{"formula": "α-cristobalite SiO2(101) slab with 4.9 single Si–OH groups per square nanometer of surface", "case": "reaction Ta-O-H* + TiCl4 → Ta-O-TiCl3* + HCl (next cycle's ligand exchange; following O-H* + TaCl5 → O-TaCl4* + HCl and then O-TaCl4* + H2O → O-TaCl3(OH)* + HCl and then O-TaCl3(OH)* + H2O → O-TaCl2(OH)2* + HCl and then O-TaCl2(OH)2* + H2O → O-TaCl(OH)3* + HCl and then O-TaCl(OH)3* + H2O → O-Ta(OH)4* + HCl; the grafted Ta is bonded to one O and one OH of the surface), in-plane supercell area of 1.63 nm²", "xc": "HSE06-D3(BJ)//r2SCAN+rVV10", "theoretical thin-slab band gap with surface states for the starting surface [eV]": 6.96, "vacuum-referenced highest occupied level of the unreacted slab [eV]": -8.43, "slab LUMO energy relative to vacuum before the reaction step [eV]": -1.47, "theoretical transition-state bandgap of the thin slab with surface states included [eV]": 4.52, "theoretical thin-slab Eg including surface states after reaction and desorption of any gaseous byproduct [eV]": 4.67, "highest occupied level of the slab relative to the vacuum level after the reaction and removal of any gaseous product [eV]": -8.33}
{"formula": "Si(110):H (1 H per top Si)", "case": "etch step (*Si)(*SiH)Si(OH)2 + H2O(g) → (*Si)Si(OH)3 + *SiH2 (H2O breaking the Si-Si chain bond; once the site has reacted with 1 H2O), simulation cell of 1.25 nm²", "xc": "HSE06-D3(BJ)//r2SCAN+rVV10", "remark": "its k-points omit Γ, so the gap may be too wide", "theoretical electronic band gap of the thin slab prior to the step, with surface states included [eV]": 2.48, "vacuum-aligned HOMO level of the starting slab [eV]": -5.43, "lowest unoccupied level of the slab relative to the vacuum level before reaction [eV]": -2.95, "theoretical transition-state bandgap of the thin slab with surface states [eV]": 2.34, "theoretical gap between the highest occupied and lowest unoccupied levels of the thin slab with adsorbed products, including surface states [eV]": 2.48}
{"formula": "amorphous Si3N4 substrate covered with NH2 at 4.3 per nm² and NH at 4.3 per nm²", "case": "etch step (*N)2(*NH)Si(NH2) + HF(g) + NH3(g) → (*N)(*NH)SiF(NH2) + *NH + NH3(g) (HF breaking the Si-N back bond (to *N), with NH3 as the proton's relay), reacting Si initially has N nearest neighbors at 1.71, 1.71, 1.81 and 1.85 Å and loses its bond to the one at 1.81 Å, 1.16 nm² cell", "xc": "HSE06-D3(BJ)//r2SCAN+rVV10", "remark": "one patch of a glass that a learned potential made; one site of one small amorphous model; the surface is metastable, as it has a lower form", "theoretical electronic band gap of the thin slab prior to the step, with surface states included [eV]": 4.34, "vacuum-aligned HOMO level of the starting slab [eV]": -5.17, "lowest unoccupied level of the slab relative to the vacuum level before reaction [eV]": -0.83}